We ran DFT (r2SCAN) on CaIrPt in Imma and found that its plasma frequency ωp is 4.22 eV, its rms band velocity at the Fermi level is 5.04 ×10⁵ m/s, its ρλ is 15.5 ×10⁻¹⁶ Ω m², its minimum plasma frequency is 3.80 eV, its largest principal value of ωp is 4.84 eV and its best-axis ρλ is 12.0 ×10⁻¹⁶ Ω m².